DFT results

Crystal; Space group; Case; Functional; DOS within ~0.4 eV of EF [states/eV per atom]
VCo3; Pm-3m; Pd substituting for V, 1 in 8; r2SCAN; 1.058